PET-MAD-S 1.6 (machine-learned potential) run on intermetallic Ta3WMo2(101) (space group P4/mmm, #123), 12.1 Å thick film finished: surface energy = 3.30 J/m²
HISS+SOC run on intermetallic Ca2LaCu(110) (space group P4mm, #99), 7.6 Å thick film finished: density of states within about 0.2 eV of the Fermi level = 0.877 states/eV per atom
r2SCAN run on Sc4PtAu3 (space group Pmmm), neutral Pt vacancy, 32-atom cell, from the pure elements finished: formation energy = 2.61 eV
HSE06 run on Hf4GeC2Bi (space group P-6m2, #187), Si on the Ge site, substituted fraction x = 1/4 finished: substitution energy = 0.23 eV